Computed values

compound & system & method & remark & result \\
\hline
interface-adjacent O vacancy for o-Hf$_{0.5}$Zr$_{0.5}$O$_2$(100) on a-SiO$_2$ & a-SiO$_2$ side, 4.4 Å from interface 1, site with 2 Si nearest neighbors & DFT (r2SCAN) & one site in one model; a metastable level in HSE06; not converged with the cell's size; the same calculation in HSE06 missed its lab check & position of the +2/+1 level above the valence-band top of orthorhombic Hf$_{0.5}$Zr$_{0.5}$O$_2$ 3.39 eV \\
interstitial H near the orthorhombic Hf$_{0.5}$Zr$_{0.5}$O$_2$(100)/amorphous Al$_2$O$_3$ interface & 2.5 Å from interface 2 in a-Al$_2$O$_3$, bonded to 1 O for q = +1 and to 2 Al for q = -1 & HISS & one site in one model; the same calculation in HSE06 missed its lab check & position of the +1/-1 level above the valence-band top of orthorhombic Hf$_{0.5}$Zr$_{0.5}$O$_2$ 4.59 eV \\